{"compound": "Cd2Sn2AsSb3", "space_group": "C2", "system": "+1.5% uniaxial strain along [100]", "method": "PBEsol", "lowest zone-center optical phonon frequency (negative if imaginary) [cm⁻¹]": 33.39}
{"compound": "SrCr2C2", "space_group": "I4/mmm, #139", "system": "(001) biaxial strain, ε = -1%", "method": "r2SCAN", "lowest zone-center optical phonon frequency (negative if imaginary) [cm⁻¹]": 75.39}
{"compound": "Nb2PdNiZn2In2", "space_group": "P-4m2, #115", "method": "r2SCAN", "lowest zone-center optical phonon frequency (negative if imaginary) [cm⁻¹]": 51.51}
{"compound": "Pt2AgB", "space_group": "P-3m1, #164", "method": "r2SCAN", "lowest zone-center optical phonon frequency (negative if imaginary) [cm⁻¹]": 95.62}
{"compound": "W2CrSi2C5", "space_group": "P3m1, #156", "method": "r2SCAN", "lowest zone-center optical phonon frequency (negative if imaginary) [cm⁻¹]": 55.95}
{"compound": "BaSrSe2O6", "space_group": "R-3, #148", "method": "MACE-MPA-0+D3(BJ) (machine-learned potential)", "lowest zone-center optical phonon frequency (negative if imaginary) [cm⁻¹]": 64.43}
{"compound": "O1-NiO2", "space_group": "P-3m1", "system": "-1.6% uniaxial strain along [1-100]", "method": "r²SCAN+D3(BJ)", "lowest zone-center optical phonon frequency (negative if imaginary) [cm⁻¹]": 531.2}
{"compound": "L12 CoPt3", "system": "sheared by +2.4% between the [110] and [001] axes", "method": "MEAM (force field)", "lowest zone-center optical phonon frequency (negative if imaginary) [cm⁻¹]": 121.8}
{"compound": "Ga2O3", "space_group": "Pbcn", "system": "+0.5% biaxial strain in the (010) plane", "method": "MACE-MPA-0 (machine-learned potential)", "lowest zone-center optical phonon frequency (negative if imaginary) [cm⁻¹]": 129.0}
{"compound": "Pd2NiIn4", "space_group": "R-3m, #166", "method": "r2SCAN", "lowest zone-center optical phonon frequency (negative if imaginary) [cm⁻¹]": 73.17}
{"compound": "Mg2SnO4", "space_group": "C2/m", "method": "r2SCAN", "lowest zone-center optical phonon frequency (negative if imaginary) [cm⁻¹]": 171.8, "mean high-frequency relative permittivity": 3.134, "polarization-averaged long-wavelength refractive index": 1.770}
{"compound": "Ga3SbN3As", "space_group": "P3m1", "method": "LDA", "lowest zone-center optical phonon frequency (negative if imaginary) [cm⁻¹]": 43.58}
{"compound": "Al4PAsSb2", "space_group": "R3m, #160", "method": "PBEsol", "lowest zone-center optical phonon frequency (negative if imaginary) [cm⁻¹]": 41.66}
{"compound": "NbSiBi", "space_group": "P4/nmm, #129", "method": "r2SCAN", "lowest zone-center optical phonon frequency (negative if imaginary) [cm⁻¹]": 82.08}
{"compound": "orthorhombic palladium monosilicide", "system": "(100) biaxial strain, ε = -1.2%", "method": "HSE06", "lowest zone-center optical phonon frequency (negative if imaginary) [cm⁻¹]": 94.83}
{"compound": "Ti4Al3", "space_group": "P6/mmm", "system": "+1.5% shear strain between [1-100] and [0001]", "method": "HISS", "lowest zone-center optical phonon frequency (negative if imaginary) [cm⁻¹]": 155.6}